Within LAK ΔSCF on r2SCAN geometries, an In atom (neighbours O at 2.03, 2.15, 2.15 and 2.31 Å; H at 1.81 Å; nearest metal Zn at 3.16 Å; 1.81 Å from the defect) at an O vacancy holding two H (charge 0; as two H on metals; the missing O was bonded to 2 In and 2 Zn; nearest metals In at 2.0 Å, Zn at 2.2 Å, In at 2.3 Å, Zn at 2.5 Å and Zn at 3.5 Å) in low-density amorphous InGaZnO4 (5.53 g/cm³) (remark: not checked against measurements; a learned potential made the glass) is found to have a core-electron binding energy shift ΔCEBE of In 3d from the In mean in the defect-free film of 0.18 eV.
An In atom (with a share of the trapped electrons; neighbours O at 2.10, 2.19, 2.29 and 2.38 Å; nearest metal Ga at 3.05 Å; 4.1 Å from the defect) at interstitial H (charge -1; as a hydroxyl; nearest metals Zn at 2.3 Å, Ga at 2.4 Å, In at 2.6 Å, In at 2.6 Å and In at 2.9 Å) in amorphous In-Ga-Zn oxide (In:Ga:Zn = 10:1:1) was studied in LAK ΔSCF on r2SCAN geometries (remark: not checked against measurements; a learned potential made the glass; it may ionize in a larger cell; metals trap two of the electrons, and in HSE06 such forms are almost never as stable as charge +1; includes a lasting rearrangement of the glass; without the cell's charged background, about 0.2 eV higher per unit of positive charge), where its core-electron binding energy shift ΔCEBE of In 3d from the In mean in the defect-free film equals -0.41 eV.
An In atom (with a share of the trapped electrons; neighbours O at 2.13, 2.16 and 2.19 Å; nearest metal In at 3.18 Å; 2.95 Å from the defect) at interstitial H (charge -1; as a hydroxyl; nearest metals In at 2.9 Å, In at 2.9 Å, In at 2.9 Å, In at 3.0 Å and In at 3.0 Å) in glassy In2O3 was studied in HSE06 ΔSCF on r2SCAN geometries (remark: not checked against measurements; a learned potential made the glass; it may ionize in a larger cell; metals trap two of the electrons, and in HSE06 such forms are almost never as stable as charge +1; includes a lasting rearrangement of the glass; without the cell's charged background, about 0.2 eV higher per unit of positive charge), where its core-electron binding energy shift ΔCEBE of In 3d from the In mean in the defect-free film equals -0.65 eV.
Within LAK ΔSCF on r2SCAN geometries, an In atom (neighbours O at 2.03, 2.07, 2.09 and 2.10 Å; nearest metal Zn at 3.23 Å; 2.64 Å from the defect) at interstitial H (charge +1; as a hydroxyl; nearest metals Zn at 2.5 Å, Zn at 2.6 Å, In at 2.6 Å, In at 2.6 Å and In at 2.8 Å) in amorphous oxide with a metal composition of In:Ga:Zn = 5:1:6 (remark: not checked against measurements; a learned potential made the glass; without the cell's charged background, about 0.2 eV higher per unit of positive charge) is found to have a core-electron binding energy shift ΔCEBE of In 3d from the In mean in the defect-free film of 0.80 eV.
An In atom (neighbours O at 2.12, 2.12, 2.22, 2.23 and 2.41 Å; H at 1.78 Å; nearest metal Ga at 3.33 Å; 1.78 Å from the defect) at an O vacancy holding two H (charge 0; as two H on metals; the missing O was bonded to 3 In; nearest metals In at 2.0 Å, In at 2.2 Å, In at 2.3 Å, Ga at 3.0 Å and Zn at 3.1 Å) in amorphous oxide with a metal composition of In:Ga:Zn = 4:2:3 was studied in LAK ΔSCF on r2SCAN geometries (remark: not checked against measurements; a learned potential made the glass), where its core-electron binding energy shift ΔCEBE of In 3d from the In mean in the defect-free film equals 0.00 eV.